First-principles data

Formula, Space group, Case, Theory, Remark, Result
SrPdSi3(100), I4mm, 8.5 Å thin film, r2SCAN, -, surface energy per unit area 0.87 J m-2
Ru2Cl5I, Amm2, -, PBEsol+DMFT, -, largest long-lived d-shell local moment in the paramagnetic state 0.297 Bohr magnetons; largest instantaneous d-shell magnetic moment 1.402 Bohr magnetons
V3W3Mo(010), P-1, 12.6 Å thin film, r²SCAN+SOC, -, workfunction 4.08 eV
AgCu3(101), P4/nmm, 8.0 Å thin film, PBEsol, -, workfunction 4.52 eV
K2Li2TiS4, P1, -, HSE06, -, strong optical absorption onset E_onset at 10 μm⁻¹ 3.428 eV; power reflection coefficient at 589 nm 13.96 %; refractive index at 589 nm 2.182; extinction coefficient k at 589 nm 0.139; refractive index at 193 nm 1.911; extinction coefficient k at 193 nm 0.968
LaZnGa3(001), P2_1/m, 11.4 Å thin film, r2SCAN, -, DOS near EF (about ±0.2 eV) 0.354 states/eV per atom
Sr2Pd, I4/mcm, "(101) surface, 12.7 Å film", HSE12s, -, DOS near EF (about ±0.2 eV) 0.533 states/eV per atom
AuInSn2(11-20), R3m, 4.3 Å thin film, LDA, -, surface energy per unit area 0.78 J m-2
Zr4AuGa, P4/mcc, "neutral vacant gallium site, simulation box of 24 atoms", r2SCAN, -, DOS near EF (about ±0.4 eV) 1.100 states/eV per atom
Li2UN2, P-3m1, "neutral Li-on-U antisite, 30-atom cell", r2SCAN, -, DOS near EF (about ±0.4 eV) 0.284 states/eV per atom; spin polarization near EF 98.96 %; total spin moment per cell 7 Bohr magnetons; maximum atom-resolved spin moment 1.856 Bohr magnetons
EuZn2Sn2(100), P4/nmm, 9.1 Å thin film, r2SCAN, -, surface energy per unit area 0.65 J m-2
Ba4Bi2S(100), C2/m, 12.3 Å thin film, WC, doubtful: it includes the strain energy of another functional's geometry, surface energy per unit area 0.62 J m-2
hexagonal BaFeO3, -, "sodium atom occupying a barium lattice site (site 2 of 2), 1/6 substitution", r²SCAN+rVV10, -, DOS near EF (about ±0.4 eV) 0.171 states/eV per atom; spin polarization near EF -90.37 %; total spin moment per cell 21 Bohr magnetons; maximum atom-resolved spin moment 3.777 Bohr magnetons
LaZrTe3, C2/m, "titanium atom occupying a zirconium lattice site, 1/6 substitution", HSEsol, -, total spin moment per cell 1.015 Bohr magnetons; maximum atom-resolved spin moment 1.383 Bohr magnetons
ScV3O6, R3, -, HSE06, -, maximum atom-resolved spin moment 1.882 Bohr magnetons
SrTaNO2, Pm, "neutral vacant tantalum site (next to 3 N and 3 O), 30-site supercell, all Δμ = 0 relative to the elemental phases", HSE06, doubtful: it includes the strain energy of another functional's geometry, formation enthalpy 8.16 eV
Ag8Sb(110), I4/mmm, 12.3 Å thin film, r2SCAN, -, workfunction 4.24 eV
TiWMoAl9, Fmm2, "neutral Al vacancy (next to 8 Al, 2 Mo and 2 W), 36-atom cell, from the pure elements", r2SCAN, -, formation enthalpy 1.12 eV
MgSc3Au2(101), P4/mmm, 13.0 Å thin film, r2SCAN, -, surface energy per unit area 1.39 J m-2
V4AgS8, I-4m2, -, LDA, -, DOS near EF (about ±0.4 eV) 0.905 states/eV per atom
Ba2Mg3Al, R-3m, -, SCAN+rVV10, -, DOS near EF (about ±0.4 eV) 0.773 states/eV per atom
NiF3, -, "(11-20) film, about 10 Å thick, with Br for the outermost F", PBEsol, -, computed bandgap energy 0.00 eV
SrMg4Ga2, Cmmm, -, PET-OMAD-S (machine-learned potential), -, polycrystalline shear modulus in the Voigt-Reuss-Hill approximation 23.92 GPa; Hill Young's modulus EH 59.46 GPa; ν (Hill average) 0.243; longitudinal wave velocity of the polycrystalline aggregate 4.625 km s⁻¹; transverse elastic wave velocity in the polycrystal 2.695 km s⁻¹; θD from elastic constants 311.3 K
Ba5La3S8, R-3m, "chlorine atom occupying a sulfur lattice site (next to 4 Ba and 2 La), 1/16 substitution", PBEsol, -, substitutional energy 0.47 eV